DFT results

r2SCAN+rVV10 predicts that tetragonal TiGa3(001) on top of fcc Cu(100), coincidence cell 3 has a separation work of 3.03 J m⁻², a shortest interatomic distance across the interface of 2.36 Å and a contact potential V_c of -0.262 eV.

r2SCAN+rVV10 gives tetragonal BaCu2O2(100) on top of cubic AlAs(110) a separation work of 0.915 J m⁻², a shortest interatomic distance across the interface of 1.78 Å and a dipole potential step across the interface of -1.42 eV.

r2SCAN+rVV10 predicts that InSe(0001) (P-6m2) on top of hexagonal BaAgP(0001) has a separation work of 0.477 J m⁻², a shortest interatomic distance across the interface of 3.21 Å and a dipole potential step across the interface of 2.45 eV.

r2SCAN+rVV10 gives cubic Mo3Ge(100) on top of cubic TaN(100) a separation work of 3.25 J m⁻², a shortest interatomic distance across the interface of 2.18 Å and a contact potential V_c of 0.862 eV.